Simulation summary

* cubic gallium arsenide, complex formed by a Ga-on-As antisite and a substitutional N impurity at the As site, charge -1, spin 1/2, about C1 symmetry, nucleus: Ga with 3 As at 2.44 to 2.48 Å and 1 Ga at 2.50 Å, 2.5 Å from the atom with the most spin: r²SCAN on HSE06 geometries Voronoi spin population of the atom 0.174 electrons
* clean Si(111)-(2×2) adatom–rest-atom surface, O atom (in C2H4O2; bonded to C, and to Si of the surface) of reacted acetic acid (inserted into a surface Si-Si bond), coverage 0.65 × 10¹⁴ cm⁻²: HSE06 ΔSCF on r²SCAN+rVV10 geometries (remark: not checked against measurements; the real surface's full reconstruction is left out; other products may be lower) E_B(O 1s) − E_B(O 1s, O bonded to C in AcOH gas) -2.10 eV
* a-InGaZnO₄ terminated by OH at an areal density of 6.9 nm⁻², band of the O-H stretch of hydrogen-bonded OH bonded to Ga and In (the lower in wavenumber of 2 such; one mode per cell) at the reacting site after the step O-H* + O-WF5* → (O)2WF4* + HF (earlier: WF6 binds at O-H and loses F as HF), slab model with a cell area of 1.2 nm²: PBEsol (remark: one small patch, and a learned potential made the glass; the product may have lower forms) avg. bond length (stretching bonds) 1.014 Å
* HfSiO4 (space group I41/amd), Cu on Hf's site, charge +1, spin 2, about C1 symmetry, nucleus: Cu with 5 O at 1.93 to 2.06 Å, part of the defect and with the most spin: DD-PBE0 on HSE06 geometries (remark: not checked against measurements; a lower, rearranged state exists) ⁶³Cu NQCC (eQV_zz/h) 12.6 MHz
* the reaction (CH3)2NNH2* → CH3N(CH2)NH2* + H* on Ir(111) precovered with 7.8 NH per nm², 1.03 nm² cell: r²SCAN+rVV10//rev-vdW-DF2 (remark: the same calculation in rev-vdW-DF2 missed its lab check on clean surfaces' barriers; the layer has a lower arrangement that the search missed) activation energy from the adsorbed reactant 1.29 eV, transition-state energy relative to the gas-phase reactant 0.43 eV
* non-crystalline In-Zn oxide of metal composition In:Zn = 1:5, O atom (bonded to 2 In and 2 Zn; 2.87 Å from the defect) at an O vacancy holding one H (charge -1; as H on metal; the missing O was bonded to 2 In and 2 Zn; nearest metals Zn at 1.8 Å, In at 2.3 Å, In at 2.4 Å, Zn at 2.7 Å and Zn at 3.6 Å): r²SCAN (remark: such values missed their lab check; a learned potential made the glass; it may ionize in a larger cell; metals trap two of the electrons, and in HSE06 such forms are almost never as stable as charge +1) ¹⁷O NMR quadrupolar coupling parameter C_Q 2.60 MHz, quadrupolar asymmetry parameter η_Q 0.20
* single Co adatom on Cl-covered Cu(100) (θ_Cl = 0.25 ML): transition-state theory on PBEsol (remark: not checked against measurements; the added element's arrangement is assumed; the prefactor is assumed, and may be tenfold off) per-path rate constant for hopping in the lowest-barrier direction at 25 °C 4.9e+06 s⁻¹, per-path rate constant for hopping in the lowest-barrier direction at 100 °C 1e+08 s⁻¹, per-path rate constant for hopping in the lowest-barrier direction at 250 °C 3.6e+09 s⁻¹, per-path rate constant for hopping in the lowest-barrier direction at 400 °C 2.8e+10 s⁻¹
* SiHI₂ on Si-terminated TaSi₂(10-12) with 7.9 preadsorbed CH₃ per nm², periodic surface cell of 1.53 square nanometres: r²SCAN+rVV10//rev-vdW-DF2 (remark: the same calculation in rev-vdW-DF2 missed its lab check on clean surfaces; the surface itself rearranges; the layer has a lower arrangement that the search missed) energy of formation from HI(g), SiH₄(g) and H₂(g) -2.27 eV
* reaction Ru(dmbd)(CO)3* → Ru(dmbd)(CO)2* + CO* on Al-terminated RuAl(100) precovered with 22.3 Ru per nm², 1.61 nm² cell, dmbd: 2,3-dimethylbutadiene: r²SCAN+rVV10//rev-vdW-DF2 (remark: the same calculation in rev-vdW-DF2 missed its lab check on clean surfaces' barriers; may include the slab's own magnetism; the search may have missed a lower arrangement of the layer; it binds differently on the clean surface) ΔE_TS relative to the clean surface (gas-phase reference for both) -4.87 eV
* Ca/Sn co-doped zinc-blende GaN (12.5% Ca and 12.5% Sn, as fractions of cation sites), zero pressure, one Ga₃₆Ca₆Sn₆N₄₈ SQS: r²SCAN+rVV10 (remark: not checked against measurements) energy relative to the wurtzite phase 16.2 meV per formula unit
* bromellite (beryllium oxide), Hf interstitial, most stable configuration on the diffusion path: HSE06 (remark: a rival form or path lies close; not checked against measurements) minimum eigenvalue of the elastic dipole tensor P(q = +4), electron chemical potential at the VBM (positive for a defect that expands the host) 30.9 eV, median eigenvalue of P_ij for q = +4 and E_F = E_v (positive = lattice expansion) 33.4 eV, elastic dipole tensor, max. principal value (q = +4, E_F at VBM, > 0 for expansion) 49.4 eV
* a shorted capacitor of polar (Pca21) Hf0.5Zr0.5O2 (001) between W(110) electrodes, 8 cation planes thick, ordered alloy, bcc W strained to fit the film, abrupt single-domain model, polarization counted from cubic fluorite, with Ta in place of the metal of the electrode's first plane at its top interface, polarized away from the top interface, at the interface that the polarization points toward: r²SCAN+rVV10 (remark: not checked against measurements) areal density of contacts between hafnium in the film and tungsten in the electrode 15.1 per nm², smallest interatomic separation between film-side Hf and electrode-side W 2.84 Å, average Hf(film)–W(electrode) contact distance 3.29 Å